First-principles data

Formula & Case & Functional & Remark & Potential energy U, with U = 0 for the slab at rest and the projectile infinitely far away [eV] \\
\hline
bare Si(100)-p(2×2) surface with asymmetric dimers & one impact of a neutral 50 eV Ar atom, incident at 55° from the normal, on a line that passes 0.80 Å from Si at the top and 1.31 Å from Si 1.4 Å below the top, slab at 0 K, at the moment of the greatest force on the projectile & r2SCAN & not checked against measurements; one trajectory, not a mean & 13.02 \\
pristine platinum (111) surface & one impact of a neutral 6.8 eV Xe atom, incidence angle 30° from the surface normal, impact parameters 1.11 and 1.77 Å to two top-layer Pt atoms, slab at 0 K, at peak force on the projectile & PBEsol on r2SCAN geometries & not checked against measurements; one trajectory, not a mean & 3.21 \\
MoS2 in the monolayer limit & one impact of a neutral 25 eV Xe atom, incident along the normal, on a line that passes 1.44 Å from S at the top and 1.89 Å from S at the top, slab at 0 K, at the moment of the greatest force on the projectile & r2SCAN+rVV10 on r2SCAN geometries & not checked against measurements; one trajectory, not a mean & 9.84 \\
pristine tungsten (100) surface & one impact of a neutral 15 eV He atom, incident along the normal, on a line that passes 0.90 Å from W at the top and 1.31 Å from W 1.5 Å below the top, slab at 0 K, at the moment of the greatest force on the projectile & r2SCAN+rVV10 on r2SCAN geometries & not checked against measurements; one trajectory, not a mean & 8.88 \\